At the DFT (PBEsol) level, Hf2CN4 (space group P-3m1) (-1% uniaxial strain along [0001]) shows a V/N of 12 Å^3/atom. According to DFT (PBEsol), the scandium silver selenide ScAgSe₂ (space group P3m1) has a softest optical mode frequency at q = 0 (negative if unstable) of 59.71 cm-1, an ε_∞ (isotropic average) of 10.47 and a polarization-averaged long-wavelength refractive index of 3.236. According to optB86b-vdW, CuIn4P4Se (space group R3m) has a D(E) averaged from about 0.2 eV below to about 0.2 eV above E_F of 0.336 states/eV per atom. According to PET-OMat-S (machine-learned potential), the indium gallium antimonide In₂GaSb₃ (space group I4̄m2) has a softest optical mode frequency at q = 0 (negative if unstable) of 35.87 cm-1, a κ_l,avg (300 K) of 8.013 W m-1 K-1, a κ_L (⊥ c, 300 K) of 8.697 W m-1 K-1, a c-axis lattice thermal conductivity at 300 K of 6.643 W m-1 K-1 and a directionally averaged lattice thermal conductivity at 300 K without isotope scattering of 8.058 W m-1 K-1. According to B3PW91, SbF₃ (space group Ama2) has a theoretical direct band gap of 6.465 eV. According to vdW-DF3-opt1, HfZrMoRh intermetallic (space group P4mm) has a ΔH_f of -0.5 eV/atom. According to DD-PBE0, InAl₂PAs₂ (space group P3m1) has a theoretical direct band gap of 1.511 eV. At the DFT (PBEsol) level, AlAg₂ intermetallic (space group I4/mmm) shows a theoretical E_gap of 0.0 eV. According to DFT (r2SCAN), B19 VPt has a B_0 of 261 GPa. At the RS-DDH level, MgGePAs (space group I212121) shows a theoretical E_gap of 1.9 eV. At the DFT-LDA level, MgSc2Se2Te2 (space group P1) (remark: doubtful) shows a harmonic mean of the directional hole effective masses of 2.510 m_e. According to GW (G0W0 from r2SCAN), MgCd₄Se₂Te₃ (space group R3m) (at 4 GPa) has a theoretical E_gap of 1.5 eV. At the mTASK level, Ca₃YPt₄Cd₂ intermetallic (space group C2) shows a D(E) averaged from about 0.4 eV below to about 0.4 eV above E_F of 0.371 states/eV per atom. At the hybrid DFT (HSE06) level, In2Al2N3As (space group C2) (on the lattice of In2Al2N3P) shows a theoretical direct band gap of 0.968 eV. At the GAM level, BaLa (space group P-6m2) (on the lattice of BaSr) shows a theoretical E_gap of 0.0 eV. At the DFT (r2SCAN) level, GaAl3BAs5 (space group R3m) (-0.75% biaxial strain in the (0001) plane) shows a V/N of 21 Å^3/atom.